Crystal	Case	Theory	Remark	Charge state stable throughout the bixbyite In2O3 bandgap [e]
gallium in place of indium plus added hydrogen close to where amorphous Al2O3 meets the (001) surface of bixbyite-phase In2O3	in bixbyite In2O3, 3.7 Å from interface 1	HISS	one site in one model; shallow levels aren't counted	1